Computed values

Within PBEsol, Cd₃Mn₂Te₅ [No. 166] (uniaxially strained by +1.5% along [112̄0]) (remark: not the ground state) is found to have a lattice constant c of 50.77 Å, a density of 7.093 g/cm³, a mean distance to the nearest neighbour of 2.877 Å, a shortest distance from Cd to its first shell of neighbours of 2.922 Å, a longest distance from Cd to its first shell of neighbours of 3.104 Å and a mean transverse strain of -0.423 %.